LAK on r²SCAN geometries gives an O atom (bonded to 2 Ga and 1 Zn; 2.86 Å from the defect) at an O vacancy holding two H (charge 0; as two H on metals; the missing O was bonded to 2 In and 1 Ga; nearest metals Ga at 1.8 Å, In at 2.3 Å, In at 2.4 Å, Ga at 3.2 Å and Ga at 3.4 Å) in a-InGaZnO4 at a low density of 5.24 g/cm³ (remark: such values missed their lab check; a learned potential made the glass) a NQCC C_Q for ¹⁷O of 4.90 MHz.
scalar-relativistic LDA predicts that a pair of neutral Te and Re atoms in vacuum (lowest state found, E(AB) − E(A) − E(B)) (remark: not checked against measurements) has an E_int at R = 0.4 Å of 8414.8 eV, an E_int at R = 0.45 Å of 5825.5 eV, an E_int at R = 0.5 Å of 4167.9 eV, an E_int at R = 0.6 Å of 2288.8 eV, an E_int at R = 0.7 Å of 1310.3 eV and an E_int at R = 0.8 Å of 773.3 eV.
transition-state theory on ωB97M-V//r²SCAN+rVV10 gives the reaction N-H* + CoCp(CO)2 → N-Co(CO)2* + CpH (CoCp(CO)2 = dicarbonyl(cyclopentadienyl)cobalt) on amorphous Si3N4 with 4.3 NH2 and 4.3 NH per nm² (1.16 nm² cell, gas at 10 Pa) (remark: r2SCAN+rVV10 missed its lab check on sticking probabilities; its edge-sharing tetrahedra may be unusually reactive; one patch of a glass that a learned potential made; the slab has a lower form; with estimated vibrations) a log k (base 10, k in s⁻¹) for the surface reaction from the adsorbed state at 250 °C of -8.2.
ωB97M-V//ωB97X-D3(BJ) predicts that gaseous Ge(NMe2)2 (name: bis(dimethylamido)germanium) has a nitrogen 2p content of the orbital vacated by vertical electron removal of 70 %, a hydrogen 1s content of the orbital vacated by vertical electron removal of 16 %, a germanium 4s content of the orbital vacated by vertical electron removal of 4 % and a r.m.s. radius of the orbital that loses an electron on vertical ionisation of 2.2 Å.
r²SCAN+rVV10 gives the reaction B-N + H2 → B-H + H-N of one molecule with one B-N bond in amorphous SiBCN with 8 at.% H (Si28B24N54C8H10 model) (at one 1.49 Å bond picked as typical, with the attacked B bonded to 2 N and 1 C, and the leaving N to 1 B and 2 Si at angles of 104° and 129° to the bond, before the molecule comes) (remark: the glass is a bond-switching model) a net atomic charge on the attacked B (Bader) of 2.17 e and an atoms-in-molecules (AIM) net charge of the leaving nitrogen of -2.29 e.
r²SCAN+rVV10 on rescaled r²SCAN geometries predicts that fluorine trapped by the aluminum vacancy in RuAl in Pm-3m (2 Al and 2 Ru around F, one Ru hop giving V_Ru + Ru_Al, vacancy E_f included, relative to F in F2(g) and removed Al in its elemental phase) (remark: not checked against measurements) has a solution energy E_sol excluding zero-point energy of 1.65 eV and an energy of solution corrected for zero-point vibrations using r2SCAN frequencies of 1.66 eV.
LAK gives an O vacancy in a stack of amorphous SiO2 between TiN(001) electrodes with 1.7 more O per nm² (1.9 Å from the electrode's outer plane at interface 2, at a site bonded to 1 Si + 1 Ti, 8.6×10¹³ per cm²) (remark: one site in one model) an electrons donated by the defect to the electrode (Bader) of 0.14.
r²SCAN+rVV10 predicts that the reaction O-H* + MoF6 → O-MoF5* + HF at a full inhibitor layer of (dimethylamino)trimethylsilane (bound by SiMe3(NMe2) + H* → SiC3H9* + C2H7N; 2.8 per nm²), less one molecule per cell, on a-SiO2 slab with 4.1 surface OH per nm² (1.45 nm² supercell) (remark: one patch of a glass that a learned potential made; the slab has a lower form) has an interatomic distance between the reacting hydrogen and fluorine atoms at the transition state of 1.12 Å, an interatomic distance between the reacting molybdenum and oxygen atoms at the transition state of 2.06 Å, an interatomic distance between the reacting oxygen and hydrogen atoms at the transition state of 1.26 Å and an interatomic distance between the reacting molybdenum and fluorine atoms at the transition state of 2.17 Å.
PBE0-D3(BJ)//ωB97X-D3(BJ) gives dissociative electron attachment to gas-phase AsH2(SiH3) producing AsH2⁻ and SiH3 (remark: not checked against measurements) a thermodynamic threshold (T = 0 K) of 1.56 eV.
PBEsol gives Si substituting for Sc at the coincidence interface of Al3Sc(111) with O-terminated α-quartz SiO2(0001) (one solute atom per 0.87 nm², matched at 3:4 surface cells, rotated by 30°, SiO2 strained by 1.7% and 1.7%) (remark: the same calculation in r2SCAN missed its lab check; an idealized interface, with no sites tried inside the SiO2; the partner has distorted; a lower structure may exist; the conductor would break within itself first; the fracture surfaces are metastable; the bare oxygen-rich face may have a lower form) a Rice-Wang change in work of separation per solute atom, solute on the Al3Sc fracture surface (negative if embrittling) of -0.40 eV.
ωB97M-V//ωB97X-D3(BJ) gives gaseous TeS2 (name: tellurium disulfide) a sulfur 3p content of the orbital vacated by vertical electron removal of 95 % and a r.m.s. radius of the orbital that loses an electron on vertical ionisation of 1.7 Å.
ωB97M-V//ωB97X-D3(BJ) gives the gas-phase dissociative ionization e⁻ + TiCp(OMe) → Ti(OMe)⁺ + Cp + 2 e⁻ (remark: not checked against measurements) a thermodynamic threshold (T = 0 K) of 10.62 eV.
r²SCAN+rVV10 + SOC gives Ni adatom on freestanding monolayer 1T-PtSe2 (remark: such values missed their lab check) a (+2/+1) thermodynamic transition level above the valence band edge of -0.80 eV, a (+2/+1) thermodynamic transition level below the conduction band edge of 2.20 eV, a (+2/+1) transition level referenced to vacuum of -6.55 eV, a (+1/0) thermodynamic transition level above the valence band edge of 0.32 eV, a (+1/0) thermodynamic transition level below the conduction band edge of 1.08 eV and a (+1/0) transition level referenced to vacuum of -5.43 eV.
r2SCAN gives vanadium on the Zn site in ZnO (in the q = +3 charge state) (remark: such values missed their lab check) an initial-state O 1s core-level shift (CLS) in binding energy vs. pristine bulk, mean over 4 atoms 1.7 Å from the defect centre of 2.82 eV and an O 1s E_B(defective) − E_B(pristine) in the initial-state picture for an atom 3.2 Å from the defect centre of 1.33 eV.
rev-vdW-DF2 predicts that the surface reaction Ru(C2H5)_ads → Ru(CH3CH)_ads + H_ads on single-crystal Ru(10-15) (remark: this method missed its lab check) has an intrinsic activation energy of the surface step, from the adsorbed reactant of 0.38 eV.
r²SCAN+rVV10 predicts that an F atom (bonded to Si) of gaseous fluorotrimethylsilane (SiMe3F) (isolated molecule) has a F–Si bond length of 1.61 Å.